DFT results

With r2SCAN meta-GGA, we obtain for cubic terbium sesquioxide (at 600 K) a 50% quantile of the κL-weighted phonon frequency distribution for a 100 nm grain size of 58 cm-1 and a 90% quantile of the κL-weighted phonon frequency distribution for a 100 nm grain size of 139 cm-1.

With PBEsol + SOC, we obtain for Ca3Ir4Si4 (I-43m) an intraband plasma frequency Ωp of 2.0 eV, a square root of the mean-square Fermi velocity of 0.20 ×10⁶ m/s, an ω_log of 18 meV, an α²F(ω)/ω-weighted RMS phonon energy of 26 meV, an electron-phonon coupling constant λ times mean square phonon energy of 380 meV² and an energy below which phonons contribute 50% of the EPC constant λ of 18 meV.

Calculations on Ca6Sn2Ge (P-62m) (at 600 K) with r2SCAN meta-GGA yield a phononic part of the thermal conductivity of 0.75 W/(m K), a κ_lat without phonon-isotope scattering of 0.75 W/(m K), a polycrystalline lattice thermal conductivity (100 nm grain size) of 0.66 W/(m K), a thermal diffusivity α (lattice only) of 0.56 mm²/s, an isochoric heat capacity Cv of 1.33 MJ/(m³ K) and a specific-heat-weighted anharmonic phonon linewidth in percent of frequency of 5.6.

Calculations on phosphenic fluoride (No. 19) with r2SCAN+rVV10 and r2SCAN yield a C11 of 91.3 GPa, a C12 of 24.5 GPa, a C13 of 25.5 GPa, a C22 of 29.6 GPa, a C23 of 6.0 GPa and a C33 of 43.4 GPa.

With r2SCAN meta-GGA, we obtain for In3AuIr2Y3 (No. 189) a resistivity temperature coefficient α at 300 K of 0.35 % per K, an electrical resistivity at 77 K of 8.6 uOhm cm, a 300 K resistivity of a 8 nm line along the most conductive of the three axes of 30 uOhm cm, a current-weighted electron mean free path at 300 K of 3.8 nm, a transport relaxation time τtr (Drude model, 300 K) of 7.0 fs and a Wiedemann–Franz electronic thermal conductivity at 300 K of 17 W/(m K).

With r2SCAN meta-GGA, we obtain for apatite-type Sr5As3O12Cl a Sr RMS displacement per axis at 298 K of 0.095 Å, an As RMS displacement per axis at 298 K of 0.079 Å, an O RMS displacement per axis at 298 K of 0.123 Å and a Cl RMS displacement per axis at 298 K of 0.131 Å.

With r2SCAN and HSE06, we obtain for zinc-blende manganese(II) selenide a k²_max (thickness-shear mode) of 0.5 %, a maximum effective transverse piezoelectric coefficient e31,f of 0.09 C/m2 and a (e31,f²/ε)_max of 0.13 GPa.

Calculations on Sn3Ca2O8 (No. 186) with r2SCAN meta-GGA yield a formation enthalpy of -2.27 eV atom⁻¹.

With HSE06 + SOC, we obtain for hole carriers in GaCu2BS4 (No. 82) a maximum PF/τ at 300 K with a Seebeck coefficient of at least 100 μV/K in magnitude of 23 ×10¹⁰ W/(m K² s).

With r2SCAN+rVV10, we obtain for rubidium tetrathiotungstate (No. 62) an RMS atomic displacement (Rb, a axis, 298 K) of 0.157 Å, an rms vibrational amplitude of Rb in the b direction at 298 K of 0.166 Å, a root-mean-square displacement of rubidium along the c axis at 298 K of 0.170 Å, an RMS atomic displacement (W, a axis, 298 K) of 0.123 Å, an rms vibrational amplitude of W in the b direction at 298 K of 0.119 Å and a root-mean-square displacement of tungsten along the c axis at 298 K of 0.122 Å.

With PBEsol + SOC, we obtain for InCuPt2 (No. 123) a Drude plasma frequency in the a direction of 4.2 eV and an ωp (E ∥ c) of 5.7 eV.

With r2SCAN meta-GGA, we obtain for AgAsTeO6 (No. 163) (at 300 K) a median mean free path (MFP) of heat-conducting phonons of 8.6 nm, a median group velocity vg of the heat carriers of 2.4 km/s and a median heat-carrier lifetime of 3.2 ps.

With r2SCAN meta-GGA, we obtain for SbO(AsO4) (P212121) a k²_max (thickness-shear mode) of 0.2 %, a maximum effective transverse piezoelectric coefficient e31,f of 0.10 C/m2 and a (e31,f²/ε)_max of 0.1 GPa.

Calculations on IrFeBr6 (No. 163) (at 300 K) with r2SCAN+U+rVV10 yield a 50% quantile of the κL-weighted phonon frequency distribution for a 100 nm grain size of 40 cm-1 and a 90% quantile of the κL-weighted phonon frequency distribution for a 100 nm grain size of 82 cm-1.

With HSE06 + SOC, we obtain for holes in YScW2N6 (C2/c) a thermopower at 600 K for a doping level of 1e+18 cm⁻³ of 652 μV/K, a thermopower at 600 K for a doping level of 1e+19 cm⁻³ of 454 μV/K, a thermopower at 600 K for a doping level of 1e+20 cm⁻³ of 262 μV/K and a thermopower at 600 K for a doping level of 1e+21 cm⁻³ of 108 μV/K.

With r2SCAN+rVV10, we obtain for SnCdTl2S4 (No. 121) a maximum phonon frequency of 366 cm-1, a highest zone-centre LO frequency of 366 cm-1, an arithmetic mean of the phonon frequencies of 146 cm-1, a Debye temperature from the mean phonon frequency of 281 K, a largest gap in the vibrational density of states (VDOS) of 44 cm-1 and an E_ZPE of 27.2 meV per atom.